Calculated properties

Compound & Space group & System & Functional & Result \\
\hline
RbGeClF2 & No. 11 & - & r2SCAN+rVV10 & V/N 22.7 Å³/atom \\
Ca2NiAl4Ge2 & I4/mmm & - & r²SCAN & highest ν_NQR(Ge) 0.519 MHz \\
RbCo(SO4)2 & No. 2 & - & r2SCAN+U & ⟨q_Bader⟩(Rb) 0.92 e; ⟨q_Bader⟩(Co) 1.90 e; ⟨q_Bader⟩(S) 4.10 e; ⟨q_Bader⟩(O) -1.38 e \\
MgGa6Sn & Amm2 & - & r²SCAN & partial DOS of Ga 4s states at E_F per eV and Ga atom 0.094; partial DOS of Ga 4p states at E_F per eV and Ga atom 0.29; partial DOS of Sn 5s states at E_F per eV and Sn atom 0.086; partial DOS of Sn 5p states at E_F per eV and Sn atom 0.35 \\
C16H12FeN8 & C2/c & 57Fe Mössbauer spectrum & r2SCAN+rVV10 & Fe isomer shift relative to α-Fe 0.35 mm/s; quadrupole splitting (QS) at the Fe site 0.61 mm/s; principal EFG component V_zz at the Fe site 3.32 ×10²¹ V/m²; quadrupole asymmetry parameter for iron 0.82 \\
TbNiSi2 & Cmcm & - & r²SCAN & partial DOS of Tb 5d states at E_F per eV and Tb atom 0.49; partial DOS of Ni 3d states at E_F per eV and Ni atom 0.33; partial DOS of Si 3p states at E_F per eV and Si atom 0.19 \\
Sr4AlNbO8 & No. 14 & - & r²SCAN & elastic stiffness C11 173 GPa; elastic stiffness C12 69.2 GPa; elastic stiffness C13 58.9 GPa; elastic stiffness C22 150 GPa; elastic stiffness C23 72.8 GPa; elastic stiffness C33 157 GPa \\
BaAg2SnSe2S2 & No. 5 & - & HSE & calculated E_g (direct) 1.50 eV; calculated band gap with SOC 1.09 eV; calculated minimum direct band gap with spin-orbit coupling 1.50 eV \\
Ni3PtSi2 & No. 99 & - & r²SCAN & minimum Ni–Si interatomic distance 2.26 angstrom; minimum Pt–Si interatomic distance 2.30 angstrom \\
vacancy-ordered double perovskite Rb2TeCl6 & - & - & r2SCAN+rVV10 & average Bader volume of Rb 28.3 Å³; average Bader volume of Te 16.6 Å³; average Bader volume of Cl 31.3 Å³ \\
Rb2PaTaO6 & P4mm & - & r2SCAN shifted to the HSE06 gap & static refractive index n(0) 1.98; high-frequency dielectric constant 3.91; optical constant n at 589 nm 2.02; static electronic birefringence 0.014; birefringence at 589 nm 0.018; reciprocal dispersive power 35 \\
Y3Pt4Zn2 & No. 12 & - & r²SCAN & width of the hyperbolic region 0.00 eV; mean interband ε″ (800–2500 nm) 34 \\